Simulation summary

Crystal  Symmetry  System  Method  Result  experimental value
orthorhombic Ba2AuCu intermetallic  Pmc21  neutral missing Ba atom (next to 4 Au and 3 Cu), 32-atom supercell  r²SCAN+SOC  density of states within about 0.4 eV of the Fermi energy 0.646 states/eV per atom  -
MnFe5CoNi5  P4mm  Cr substituting for Fe (site 4 of 5), 20% Cr  LDA  density of states within about 0.4 eV of the Fermi energy 1.169 states/eV per atom; spin polarisation of the electronic states near the Fermi level -6.41 %; total spin magnetic moment of the cell 12.13 μ_B; max. atomic spin moment m_s 2.355 μ_B  -
hexagonal FeGe  P6/mmm  -  r2SCAN  density of states within about 0.4 eV of the Fermi energy 0.567 states/eV per atom; spin polarisation of the electronic states near the Fermi level -6.30 %; max. atomic spin moment m_s 2.146 μ_B  ordered moment = 1.7 μB (hexagonal, for Fe, neutron diffraction)
hexagonal tungsten boride (WB4)  P63/mmc  neutral H in an interstitial position, 40-atom supercell  LDA  density of states within about 0.4 eV of the Fermi energy 0.097 states/eV per atom  -
CaPdRuGe2  I-4m2  -  HSE06  density of states within about 0.4 eV of the Fermi energy 0.270 states/eV per atom  -
tetragonal HfCoIn5 intermetallic  P4/mmm  neutral Hf on the Co site, 28-atom supercell  N12  density of states within about 0.4 eV of the Fermi energy 0.564 states/eV per atom  -
hexagonal lanthanum palladium silicide (La2PdSi3)  P6/mmm  neutral native La interstitial, 24-atom supercell  PBEsol  density of states within about 0.4 eV of the Fermi energy 0.423 states/eV per atom  -
Ti6GaSi  P-6m2  -  HSE12s+SOC  density of states within about 0.4 eV of the Fermi energy 0.574 states/eV per atom  -
orthorhombic lanthanum iridium oxide (La3IrO7)  Cmcm  -  r2SCAN  density of states within about 0.4 eV of the Fermi energy 0.219 states/eV per atom; spin polarisation of the electronic states near the Fermi level -77.81 %; max. atomic spin moment m_s 0.955 μ_B  -
Mg4La2PtCu  Amm2  neutral La-on-Mg antisite (next to 2 Cu, 5 La, 4 Mg and 1 Pt), 32-atom cell  PBEsol  density of states within about 0.4 eV of the Fermi energy 0.672 states/eV per atom  -
monoclinic La4Co2Sn5 intermetallic  C2/m  -  HSE06  density of states within about 0.4 eV of the Fermi energy 0.450 states/eV per atom  -
triclinic Al2AsGa2N3  P1  S substitutional on As (next to 1 Al and 3 Ga), 1 of 4 replaced  PBEsol  density of states within about 0.4 eV of the Fermi energy 0.104 states/eV per atom  -